DFT results

orthorhombic Sn3O4 (tritin tetroxide) (Pbam, No. 55), (100) face, 18.2 Å film; HSE06; calculated minimum direct band gap: 1.583 eV